DFT results

## reduced-density amorphous InGaZnO4 (ρ = 4.75 g cm⁻³), O atom (bonded to 1 In and 2 Zn; 3.83 Å from the defect) at an O vacancy holding one H (charge +1; as H on metal; the missing O was bonded to 1 In, 1 Ga and 2 Zn; nearest metals Zn at 1.7 Å, Zn at 1.9 Å, Ga at 2.2 Å, In at 2.5 Å and Zn at 3.1 Å)
r2SCAN meta-GGA results
remark: such values missed their lab check; a learned potential made the glass
¹⁷O NMR quadrupolar coupling parameter C_Q: -3.74 MHz
ηQ: 0.56

## a-InGaZnO (In:Ga:Zn = 3:1:1), O atom (of a hydroxyl; neighbours In at 2.25 Å (which has 6 O), In at 2.37 Å (6 O); H at 0.968 Å; 0.97 Å from the defect) at interstitial H (charge -1; as a hydroxyl; nearest metals In at 2.7 Å, In at 2.7 Å, In at 3.0 Å, In at 3.3 Å and In at 3.5 Å)
LAK on r2SCAN geometries results
remark: such values missed their lab check; a learned potential made the glass; it may ionize in a larger cell; metals trap two of the electrons, and in HSE06 such forms are almost never as stable as charge +1; the sign means little, as η is near 1
¹⁷O NMR quadrupolar coupling parameter C_Q: 7.06 MHz
ηQ: 0.90